Computed values

An O atom (bonded to 4 Zn; 3.35 Å from the defect) at an O vacancy holding one H (charge +1; as H on metal; the missing O was bonded to 3 In and 1 Zn; nearest metals In at 2.0 Å, In at 2.1 Å, Zn at 2.5 Å, In at 2.6 Å and Zn at 3.2 Å) in amorphous phase of In-Ga-Zn-O with 2:1:3 cation stoichiometry was studied in HSE06 on r2SCAN geometries (remark: such values missed their lab check; a learned potential made the glass), where its C_Q(¹⁷O) equals 1.66 MHz. Within HSE06 on r2SCAN geometries, an O atom (bonded to 4 Zn at 1.93 to 2.17 Å) in amorphous indium-zinc oxide (1:2 In:Zn) (defect-free, quenched sample 3) (remark: such values missed their lab check; a learned potential made the glass) is found to have a C_Q(¹⁷O) of -2.70 MHz. An O atom (bonded to 2 Ga and 2 Zn; 2.85 Å from the defect) at interstitial H (charge -1; as a hydroxyl; nearest metals Zn at 2.3 Å, Zn at 2.5 Å, Zn at 2.6 Å, Zn at 2.6 Å and Ga at 2.8 Å) in amorphous gallium-zinc oxide (1:1 Ga:Zn) was studied in DFT (r2SCAN) (remark: such values missed their lab check; a learned potential made the glass; metals trap two of the electrons), where its C_Q(¹⁷O) equals 3.27 MHz and its asymmetry ηQ of the quadrupole coupling tensor equals 0.61. An O atom (bonded to 1 Ga and 3 Zn; 3.10 Å from the defect) at an O vacancy (charge 0; the missing O was bonded to 4 Zn; nearest metals Zn at 1.5 Å, Zn at 1.8 Å, Zn at 1.9 Å, Zn at 2.5 Å and Zn at 3.3 Å) in amorphous gallium-zinc oxide (1:5 Ga:Zn) was studied in LAK on r2SCAN geometries (remark: such values missed their lab check; a learned potential made the glass), where its C_Q(¹⁷O) equals 3.63 MHz.